{"compound": "Si-doped layered hexagonal Al0.75Sc0.25N with charge-compensating cation vacancies (Si on 6.25%, vacancies on 2.08% of cation sites), layers held flat", "system": "no applied stress, one SQS realization with cell contents Al32Sc12Si3N48", "method": "r²SCAN+rVV10", "cell volume normalized per cation site [Å^3]": 21.06, "lattice constant ratio (c/a)": 1.259}
{"compound": "vapor-phase elimination of atomic Br from RuClBr2 to give RuClBr", "method": "ωB97M-V//ωB97X-D3(BJ)", "remark": "not checked against measurements", "bond strength (BDE, 0 K) [eV]": 1.75}
{"compound": "the transition state of the gas-phase reaction Ru(EtCp)2 + SiH(NH2)3 → RuH(EtCp) + Si(NH2)3(cyclo[C(CH2CH3)CHCHCHCH])", "system": "singlet path; second reactant: a molecular model of a hydride on nitride; surface modeled: silicon nitride", "method": "ωB97X-D3(BJ)", "remark": "another of the model's groups binds in the highest saddle, which may lie too low", "r(Si–C) for the bond being formed [Å]": 2.31, "Mayer bond order of the developing silicon–carbon bond": 0.52}
{"compound": "layer of (001)-oriented m-HfO2 with an amorphous SiO2 underlayer", "system": "O atom (bonded to 3 Hf at 2.07 to 2.10 Å; 2.8 Å from the defect's centre; 3.2 Å into the monoclinic HfO2 from the interface) at an O vacancy with added 2 H (charge 0; 1.2 Å into the monoclinic HfO2 from the interface) in a stack", "method": "r²SCAN ΔSCF on HSE06 geometries", "remark": "atoms' shifts narrowly missed their lab check; one small model of the interface", "O 1s core-level shift (CLS) referenced to the mean binding energy within the m-HfO2 in the absence of the defect [eV]": 0.04}
{"compound": "diamond cubic silicon", "system": "C_i-B_Si, charge 0, spin 1/2, about C2v symmetry, nucleus: Si with 4 Si at 2.34 to 2.36 Å, 6.57 Å from the atom with the most spin, mean of 4 alike", "method": "PBEsol on HSE06 geometries", "remark": "rough, as it's sensitive to the k-mesh; the isotropic part lacks core polarization", "isotropic hyperfine constant a(²⁹Si) [MHz]": -5.94, "anisotropic ²⁹Si hyperfine constant b (A∥ = a + 2b) [MHz]": -0.35}
{"compound": "wet-etch step in which HF and H3O⁺ in water jointly break the Ge-O bond of the GeO2 cluster model Ge(OH)2F-OGe(OH)3", "system": "extra explicit H2O: 3, etchant: 1 mol/L, preassociated, mechanism: associative", "method": "ωB97M-V/SMD//B3LYP-D4", "remark": "this method missed its lab check", "free energy of the pre-reaction complex with respect to the isolated reactants at 25 °C [kJ/mol]": 15.9, "relative Gibbs energy of TS1 (Ge-F formation, 25 °C, separated reactants taken as zero) [kJ/mol]": 26.0, "relative free energy ΔG of the adduct IM1 at 25 °C (separated reactants taken as zero) [kJ/mol]": 4.8, "ΔG‡(TS2, H transfer) measured from the separated reactants at 25 °C [kJ/mol]": 5.6, "ΔG of the second intermediate vs. separated reactants (adduct, 25 °C) [kJ/mol]": 3.8, "ΔG of the product complex vs. separated reactants (25 °C) [kJ/mol]": -4.5}
{"compound": "amorphous indium gallium oxide with an atomic In:Ga ratio of 3:1", "system": "O atom (bonded to 2 In and 1 Ga; 3.42 Å from the defect) (the lower in coupling of 2 such) at interstitial H (charge +1; as a hydroxyl; nearest metals In at 2.5 Å, In at 2.7 Å, In at 2.7 Å, Ga at 2.8 Å and Ga at 2.9 Å)", "method": "LAK on r²SCAN geometries", "remark": "such values missed their lab check; a learned potential made the glass; includes a lasting rearrangement of the glass", "¹⁷O quadrupole coupling constant (C_Q) [MHz]": 4.89}
{"compound": "gas-phase negative ion formation via e⁻ + AsHBr → AsH + Br⁻", "method": "ωB97M-V//ωB97X-D3(BJ)", "remark": "not checked against measurements", "thermodynamic threshold (T = 0 K) [eV]": -0.68}